Calculated properties

vacuum-separated HfO₂ (111) slab containing 5 cation planes and constructed from the non-centrosymmetric orthorhombic structure (space group Pca2_1), polar c axis, coverage of 3 H₂O per 45 Å² on each face; one-shot HSE06 on r²SCAN+rVV10 orbitals and geometries (remark: not checked against measurements; sensitive to the arrangement of H; the k-mesh can miss a band edge); χ (bulk CBM, P⁺ surface): 0.04 eV; electron affinity E_vac − EC (bulk EC, surface with negative bound polarization charge): 2.14 eV
vacuum-separated Hf₀.₅Zr₀.₅O₂ (101) slab containing 6 cation planes and constructed from the non-centrosymmetric orthorhombic structure (space group Pca2_1), (1×2) slab polarized along c, alternating planes of hafnium and zirconium, 1 O²⁻ per 74 Å² cell taken from the negative face and placed on the positive face; one-shot HSE06 on r²SCAN+rVV10 orbitals and geometries (remark: not checked against measurements; the k-mesh can miss a band edge); χ (bulk CBM, P⁺ surface): 2.13 eV; electron affinity E_vac − EC (bulk EC, surface with negative bound polarization charge): 1.55 eV
M-phase (P21/c) ZrO₂ (100) film with 6 layers of metal ions and vacuum on both sides, 2 × (O → 2 F) per face per cell, cell area 28 Å²; r²SCAN+rVV10 (remark: not checked against measurements; the k-mesh can miss a band edge); mean electron affinity χ of the two faces, referenced to the bulk conduction band minimum: 3.60 eV